Calculated properties

## FeSi-type CoSi (0 0 1), 8.8-Å-thick slab
PBE+D2 results
computed band gap: 0.00 eV

## Fe2PtNi9 in P-3m1
PET-OMat-S (machine-learned potential) results
bulk modulus: 184 GPa

## In3P2Sb in P3m1, Te substituting for Sb, under +2% of biaxial strain in the (0001) plane ({111} on the underlying cubic axes), 1 in 4
LDA results
computed gap between filled and empty levels: 0.000 eV

## trigonal Ga2PAs (11-20) in P3m1, 5.9-Å-thick slab
HSE06@PBE results
computed smallest direct gap: 2.097 eV
observed: GaP0.5As0.5 (alloy, F-43m): smallest direct gap 2.04 eV (polycrystal, 1e+17 carriers per cm³, 300 K, electroreflectance)